{"formula": "rhombohedral Ir₃Co₄", "sg": "No. 160", "xc": "MACE-MPA-0 (machine-learned potential)", "G_VRH [GPa]": 134.6, "E_Hill [GPa]": 345.5, "single-crystal elastic constant C11 [GPa]": 531.6, "single-crystal elastic constant C12 [GPa]": 199.8, "single-crystal elastic constant C13 [GPa]": 133.0, "single-crystal elastic constant C33 [GPa]": 427.1}
{"formula": "tetragonal LaCu₂GeSi", "sg": "No. 107", "xc": "HSE06 hybrid DFT", "average DOS within approximately ±0.4 eV of the Fermi level [states/eV per atom]": 0.226}
{"formula": "tetragonal Hf₄CN₃", "sg": "No. 123", "case": "(110) surface plane, 9.1 Å film", "xc": "r2SCAN meta-GGA", "surface energy per unit area [J/m2]": 1.67}
{"formula": "rhombohedral barium fluorosilicate", "sg": "No. 166", "case": "(11-20) surface plane, 7.2 Å film", "xc": "DFT-LDA", "ionization potential [eV]": 8.84}
{"formula": "tetragonal Ti₂NiAu", "sg": "No. 99", "xc": "r2SCAN meta-GGA", "average DOS within approximately ±0.2 eV of the Fermi level [states/eV per atom]": 0.698, "⟨v_F⟩ [10⁵ m/s]": 2.949}
{"formula": "orthorhombic Sr₂Ag₄SbAs₃", "sg": "No. 21", "case": "tin substitutional on arsenic (8-fold site), 1 in 9", "xc": "r2SCAN meta-GGA", "cell length a [Å]": 6.316, "lattice parameter b [Å]": 6.365, "length of lattice vector c [Å]": 11.66, "average distance from the dopant site to its 8 nearest neighbors [Å]": 3.033, "relative variation of the volume per atom [%]": 1.069}
{"formula": "orthorhombic Mg₅ZnGeO₈", "sg": "No. 71", "xc": "rigid-ion Morse (force field)", "V/N [Å^3/atom]": 10.1}
{"formula": "triclinic Hf₂Zr₂C₃", "sg": "No. 2", "case": "neutral zirconium vacancy, 28-atom cell, from the pure elements", "xc": "MACE-MPA-0 (machine-learned potential)", "E_f [eV]": 4.75}
{"formula": "orthorhombic HfZrTaWSi₂", "sg": "No. 31", "xc": "BLYP", "calculated band gap [eV]": 0.00}
{"formula": "B20 PtAl", "case": "tantalum substitutional on platinum, 1 in 32", "xc": "SevenNet-0 (machine-learned potential)", "substitutional energy [eV]": 2.08}
{"formula": "4Hc-tantalum diselenide", "case": "hafnium substitutional on tantalum (site 1 of 2), 1 in 16", "xc": "optPBE-vdW", "remark": "doubtful: the cells may differ in a second way, such as a distortion that only some of them made, so their differences needn't come from the stated change", "average DOS within approximately ±0.4 eV of the Fermi level [states/eV per atom]": 0.618}
{"formula": "Cs2SrZn2S4", "sg": "C2/m", "xc": "PET-OMat-S (machine-learned potential)", "E_f [eV atom⁻¹]": -1.26}
{"formula": "rhombohedral TiW₃", "sg": "No. 166", "case": "(0001) surface plane, 5.5 Å film", "xc": "HSE06 hybrid DFT", "remark": "doubtful: it includes the strain energy of another functional's geometry", "surface energy per unit area [J/m2]": 3.67}
{"formula": "monoclinic RhNbSe₂Te₂", "sg": "No. 6", "xc": "r2SCAN+D3(BJ)", "cell length a [Å]": 6.142, "lattice parameter b [Å]": 3.671, "length of lattice vector c [Å]": 6.380, "ρ_calc [g/cm³]": 7.032, "average nearest-neighbour interatomic distance [Å]": 2.578, "β angle of the conventional unit cell [deg]": 91.28}
{"formula": "Mg3TiRh4", "sg": "R-3m", "xc": "HSE06 hybrid DFT", "remark": "doubtful: it includes the strain energy of another functional's geometry", "E_f [eV atom⁻¹]": -0.84}
{"formula": "Sn2O3", "case": "sheet", "xc": "WC", "electron affinity [eV]": 3.34}